HSE06-D3(BJ)//r2SCAN+rVV10 with a CCSD(T) cluster correction run on (101) face of α-cristobalite (SiO2) bearing 4.9 single silanols (≡Si–OH) per square nanometre, reaction O-Al(OH)(OiPr)* + H2O → O-Al(OH)2* + iPrOH (co-reactant's ligand exchange; following O-H* + AlMe2(OiPr) → O-AlMe(OiPr)* + CH4 and then O-AlMe(OiPr)* + H2O → O-Al(OH)(OiPr)* + CH4; the grafted Al is bonded to one O and one OH of the surface), 1.63 nm² surface cell (remark: r2SCAN+rVV10 missed its lab check on barriers) finished: forward barrier from the adsorbed state = 0.42 eV, ΔETS (vs. separated reactants) = -0.46 eV, reverse activation energy relative to the adsorbed products = 0.23 eV, overall kinetic barrier (largest E_later − E_earlier over all pairs of states, counting desorption) = 1.08 eV
r2SCAN+rVV10 run on slab of Ge(111) whose top-layer atoms are each capped with one H, etch step (*Ge)SiH2Cl + HF(g) + H2O(g) → *GeH + H2O(g) + SiH2ClF(g) (HF breaking the last Si-Ge back bond, with H2O as the proton's relay), 1.25 nm² supercell (remark: this method missed its lab check on barriers) finished: forward barrier from the adsorbed state = 0.87 eV, ΔETS vs. isolated reactants = 0.05 eV, reverse activation energy relative to the adsorbed products = 1.45 eV
RPBE//r2SCAN+rVV10 run on pristine In0.5Ga0.5As(110), etch step *AsH + HCl(g) → Cl (on 1 In) + *AsH-H (HCl splitting its H-Cl bond; once the site has reacted with 1 HCl), 1.46 nm² supercell (remark: not checked against measurements; a barrierless path may exist; the alloy is an ordered stand-in) finished: forward barrier from the adsorbed state = 0.85 eV, ΔETS vs. isolated reactants = 0.62 eV, reverse activation energy = 0.58 eV
rev-vdW-DF2//r2SCAN+rVV10 run on amorphous Si3N4 with 4.3 F and 4.3 NH per nm², etch step (*N)2(*NH)SiF + HF(g) → (*N)2SiF2···*NH2 (HF adding across the Si-N back bond (to *NH)), at the Si that starts bonded to F at 1.59, N at 1.69, N at 1.80 and N at 1.84 Å, 1.16 nm² cell (remark: r2SCAN+rVV10 missed its lab check on barriers; its edge-sharing tetrahedra may be unusually reactive; one patch of a glass that a learned potential made; one site of one small amorphous model; the surface is metastable, as it has a lower form) finished: forward barrier from the adsorbed state = 1.66 eV, ΔETS vs. isolated reactants = 1.19 eV
r2SCAN on r2SCAN+rVV10 geometries run on amorphous SiOCN network in which 11% of the atoms are hydrogen (simulation cell Si40O40N18C10H14), reaction Si-O + H2S → Si-SH + H-O of one molecule with one Si-O bond, bond with min. ETS among those tested (remark: barely checked against measurements; the glass is a bond-switching model; probably about 0.2 eV too low, to judge by coupled cluster on molecules) finished: energy barrier relative to the most stable pre-reaction complex at the bond = 1.56 eV
rev-vdW-DF2//r2SCAN+rVV10 run on F/Si0.5Ge0.5(100)-(2×1) at a coverage of one F on each dimer atom, etch step F2(g) → F (on a further Ge and a further Ge) + F (on the site's neighbour Ge), with the surface's Ge-Ge parted (the first reaction of F2 near the Si-Ge back bond of (*Ge)(*GeF)(*Si)SiF), near the site: one Ge that starts bonded to Si at 2.39, Ge at 2.44, Ge at 2.44 and Ge at 2.45 Å, 1.22 nm² cell (remark: r2SCAN+rVV10 missed its lab check on barriers; another bond may react more easily; one random arrangement of the alloy) finished: forward barrier from the adsorbed state = 0.01 eV, ΔETS vs. isolated reactants = -0.21 eV, reverse activation energy = 4.40 eV, ΔE‡_overall (maximum of Ej − Ei with state j after state i) = 0.01 eV
r2SCAN on r2SCAN+rVV10 geometries run on TiO2 glass, reaction Ti-O + CH3OH → Ti-OCH3 + H-O of one molecule with one Ti-O bond, for one representative 1.96 Å Ti–O bond, attacked Ti coordinated by 6 O, leaving O by 3 Ti, at 99° and 102° to the breaking bond (remark: barely checked against measurements; a learned potential made the glass; other bonds change too; probably about 0.2 eV too low, to judge by coupled cluster on molecules; the search is unsure in glasses with a metal; includes the molecule's move from another atom, where it may react more easily; the attacked bond doesn't fully break) finished: energy barrier relative to the most stable pre-reaction complex at the bond = 3.72 eV
ωB97M-V//r2SCAN+rVV10 run on otherwise clean GaSb(110), reaction H* + H* → H2(g) (recombinative desorption) at two bonded surface atoms (Ga-H and Sb-H), 1.58 nm² cell (remark: r2SCAN+rVV10 missed its lab check on barriers) finished: activation energy = 1.41 eV, reverse activation energy from the adsorbed products = 1.45 eV